## the gas-phase dissociation NiF(dmap) → NiF + dmap, dmap: 1-dimethylamino-2-propoxo
ωB97M-V//ωB97X-D3(BJ) results
remark: not checked against measurements
bond dissociation energy at 0 K: 4.54 eV

## gas-phase dissociation SiCl2(NMe2) → SiCl(NMe2) + Cl
ωB97M-V//ωB97X-D3(BJ) results
remark: not checked against measurements
bond dissociation energy at 0 K: 2.58 eV

## the gas-phase dissociation SbF2Cl → SbF2 + Cl
r2SCAN-D4//ωB97X-D3(BJ) results
remark: not checked against measurements
bond dissociation energy at 0 K: 3.66 eV

## the gas-phase dissociation SiMe3(NHMe) → SiMe2(NHMe) + CH3
CCSD(T)//ωB97X-D3(BJ) results
remark: not checked against measurements
bond dissociation energy at 0 K: 3.88 eV

## cleavage of the GaH–NH$_2$ bond in gas-phase GaH(NH$_2$)
B2GP-PLYP-D3(BJ)//ωB97X-D3(BJ) results
remark: not checked against measurements
bond dissociation energy at 0 K: 2.21 eV

## gas-phase dissociation AlMeI2 → AlI2 + CH3
r2SCAN-D4//ωB97X-D3(BJ) results
remark: not checked against measurements
bond dissociation energy at 0 K: 3.12 eV

## gas-phase dissociation Si(NEt2)(OMe)2 → Si(NEt2)(OMe) + OCH3
ωB97M-V//ωB97X-D3(BJ) results
remark: not checked against measurements
bond dissociation energy at 0 K: 2.58 eV

## gas-phase dissociation GeMe3(NH2) → GeMe3 + NH2
ωB97M-V//ωB97X-D3(BJ) results
remark: not checked against measurements
bond dissociation energy at 0 K: 3.79 eV

## dissociation of GaHFCl into GaHCl and F in the gas phase
B2GP-PLYP-D3(BJ)//ωB97X-D3(BJ) results
remark: not checked against measurements
bond dissociation energy at 0 K: 5.45 eV

## cleavage of the SbCl$_2$–NCO bond in gas-phase SbCl$_2$(NCO)
ωB97M-V//ωB97X-D3(BJ) results
remark: not checked against measurements
bond dissociation energy at 0 K: 3.31 eV

## the gas-phase dissociation Co(CO)(NO)(PF3) → Co(CO)(PF3) + NO
ωB97M-V//ωB97X-D3(BJ) results
remark: not checked against measurements; the double hybrid and the other functionals disagree; spin-contaminated
bond dissociation energy at 0 K: 1.69 eV

## gas-phase dissociation nBuOH → nPr + CH2OH, parent molecule: 1-butanol
ωB97M-V//ωB97X-D3(BJ) results
remark: not checked against measurements
bond dissociation energy at 0 K: 3.61 eV

## gas-phase dissociation Sn(tBu) → Sn + tBu
CCSD(T)//ωB97X-D3(BJ) results
remark: not checked against measurements; an atom's spin-orbit lowering may be too small
bond dissociation energy at 0 K: 1.83 eV

## gas-phase MgBr homolysis to Mg and Br
r2SCAN-D4//ωB97X-D3(BJ) results
remark: not checked against measurements
bond dissociation energy at 0 K: 2.96 eV

## dissociation of MoF$_2$ into MoF and F in the gas phase
B2GP-PLYP-D3(BJ)//ωB97X-D3(BJ) results
remark: not checked against measurements
bond dissociation energy at 0 K: 5.28 eV

## dissociation of gaseous P(NH$_2$) into P and NH$_2$
ωB97M-V//ωB97X-D3(BJ) results
remark: not checked against measurements; a ground state's spin is unsure
bond dissociation energy at 0 K: 3.22 eV